Simulation summary

| Compound | Symmetry | Functional | Electronic density of states at the Fermi level N(EF) [per eV per atom] |
|---|---|---|---|
| sodium cerium protactinium selenide Na4Ce3PaSe8 | #166 | r2SCAN+rVV10 | 0.47 |